Calculated properties

B1 magnesium oxide, complex formed by O-site N and a Mg monovacancy, charge -1, spin 1, about C2v symmetry, nucleus: Mg with 5 O at 2.01 to 2.09 Å and 1 N at 2.24 Å, 2.24 Å from the atom with the most spin by PBEsol on HSE06 geometries (remark: the isotropic part lacks core polarization) => ²⁵Mg Fermi contact term a<sub>iso</sub> -0.87 MHz, anisotropic ²⁵Mg hyperfine coupling constant b (A∥ = a + 2b) -0.83 MHz